Hf(BH4)4 (P-43m): calculated and measured properties

Density
- calculated, r²SCAN+rVV10: 2.09 g/cm³
- experiment: 1.86 g/cm³ (cubic)
- experiment: 1.85 g/cm³